Q: What does BLYP give for Ti2MoP2 [P4/mbm]?
A: The volume is 15 Å³ per atom.

Task: estimate the r2SCAN+D3(BJ)-ATM result for Mg₃Pt₂PdGa₃ (101̄0) [P6̄2m] (18.1 Å thick) (remark: doubtful: it includes the strain energy of another functional's geometry).
Answer: surface energy 1.5 J/m²